Calculated properties

CdSr2PtO5 in #71 was studied in LAK, where its theoretical band gap equals 0.2 eV. Rb2SnSe2O8 in #166 was studied in r²SCAN, where its theoretical band gap equals 3.4 eV. Within PBEsol, Mo4Ru2NiAl9 in P4mm (on the lattice of Ti4Ru2NiAl9) is found to have an electronic density of states near the Fermi level (within about 0.4 eV) of 0.909 states/eV per atom. Within LDA, dry ice (carbon dioxide) is found to have a theoretical Eg (direct) of 7.489 eV. Within optB88-vdW, MnIrCoPb in #216 is found to have a net magnetization of 1.3 μB per atom. Within LDA, WTiIr2O8 in #35 (ε_biax = +1% in the (100) plane) is found to have a theoretical Eg (direct) of 0.676 eV. Within r²SCAN, FeTi2BiO6 in #107 is found to have a volumetric mass density of 5.343 g/cm^3, a ⟨dNN⟩ of 1.920 angstrom, a lattice constant a of 3.792 angstrom, a lattice parameter c of 19.73 angstrom and an avg. NN distance at the Fe site (5 neighbors) of 2.069 angstrom. Within r²SCAN, ScIn2SiS2 in C2/c is found to have an atomic volume of 22 Å^3/atom. Within PBEsol, ZnInPO in #26 (uniaxial [100] strain of -2.25%) is found to have an atomic volume of 18 Å^3/atom. ordered Hf0.75Ti0.25Se2 in #166 (under an applied pressure of 3 GPa) was studied in r2SCAN+D3(BJ), where its lattice constant a equals 7.299 angstrom, its lattice parameter c equals 18.08 angstrom, its volumetric mass density equals 7.255 g/cm^3, its ⟨dNN⟩ equals 2.593 angstrom, its distance from hafnium to the closest atom in its first coordination shell equals 2.631 angstrom and its largest Hf–ligand distance in the first coordination shell equals 2.634 angstrom. MnCo2Ge in Fm-3m (-1.6% biaxial strain in the (001) plane) was studied in BLYP, where its atomic volume equals 12 Å^3/atom. Within PBEsol, DyRu2BP in #63 is found to have an E_f of -0.7 eV/atom. NbCu2Al in #225 was studied in SCAN, where its electronic density of states near the Fermi level (within about 0.2 eV) equals 0.639 states/eV per atom and its ⟨vF⟩ equals 3.272 10⁵ m/s. ScZr8 in #191 was studied in LDA, where its electronic density of states near the Fermi level (within about 0.2 eV) equals 0.771 states/eV per atom. C20H16Br2 in P-1 was studied in HSE06+D3, where its largest H–ligand distance in the first coordination shell equals 1.085 angstrom. Within LDA, HgZn3S3Te in #156 (remark: doubtful: it includes the strain energy of another functional's geometry) is found to have an E_f of -0.5 eV/atom.